r2SCAN meta-GGA run on alpha-SnF2 finished: static εr = 23.0
r2SCAN meta-GGA run on K2PdF6 (space group P-3m1), at 300 K finished: third- to second-order force ratio F3/F2 in percent at classical thermal displacements = 18, percentage contribution of four-phonon processes to the scattering of heat-carrying phonons = 25, percent of lattice heat conduction due to interband phonon tunneling = 18
r2SCAN meta-GGA run on LaMg2ZnP3 (space group P63/mmc) finished: static εr = 18.1
r2SCAN+SOC run on alpha-BBO (BaB2O4), electrons finished: 300 K Seebeck coefficient when doped to 1e+18 carriers per cubic centimeter = -429 μV/K, 300 K Seebeck coefficient when doped to 1e+19 carriers per cubic centimeter = -237 μV/K, 300 K Seebeck coefficient when doped to 1e+20 carriers per cubic centimeter = -85 μV/K
HSE06+SOC run on MoN2 (space group P-6m2), electrons finished: 600 K Seebeck coefficient when doped to 1e+18 carriers per cubic centimeter = -586 μV/K, 600 K Seebeck coefficient when doped to 1e+19 carriers per cubic centimeter = -390 μV/K, 600 K Seebeck coefficient when doped to 1e+20 carriers per cubic centimeter = -204 μV/K, 600 K Seebeck coefficient when doped to 1e+21 carriers per cubic centimeter = -97 μV/K
r2SCAN+SOC run on Cu2CdGeSeS3 (space group Cm) (remark: The undoped crystal's own electrons and holes change the coefficient by 10 μV/K or more up to 10¹⁸ per cm³ at 600 K and up to 10¹⁹ at 900 K, and the second set's often at heavier doping and lower temperature too. Those values, of which some even have their sign reversed, hang on the gap, and on giving electrons and holes the same relaxation time. r2SCAN usually makes a gap too narrow. HSE06 gives these bands a gap of 1.40 eV) finished: intrinsic carrier concentration at 600 K = 8e+16 cm^-3, intrinsic carrier concentration at 900 K = 1.2e+18 cm^-3
r2SCAN+U run on Sr3Mn2O6 (space group I4/mmm), at 300 K finished: κL = 5.8 W/(m K), isotopically pure κph = 5.8 W/(m K), lattice thermal conductivity κL for 100 nm grains = 4.2 W/(m K), lattice heat diffusivity = 2.3 mm²/s, volumetric specific heat at constant volume = 2.55 MJ/(m³ K), anharmonic phonon line width in % of frequency (heat-capacity-weighted average) = 2.2
r2SCAN meta-GGA run on Mo3Se4 (space group R-3), at 300 K finished: frequency at which the normalised accumulated lattice thermal conductivity reaches 50% = 30 cm⁻¹, frequency at which the normalised accumulated lattice thermal conductivity reaches 90% = 61 cm⁻¹